Calculations on trigonal ScTe₂ [P-3m1, #164] with r²SCAN+rVV10 yield a formation energy of -1.04 eV per atom.
Calculations on orthorhombic Sr₃CdS₄ [Pmmm, #47] with AFQMC on cohesion (against r²SCAN) yield a correction by AFQMC to the cohesive energy of -0.01 eV per atom.
With r2SCAN, we obtain for NaCl-type hafnium(IV) carbide a computed band gap of 0.00 eV.
With the RPA on the spins' coupling (on r²SCAN+U's orbitals), we obtain for MnZrO3 [R-3] a lead of parallel spins by the RPA of -10 meV per magnetic atom.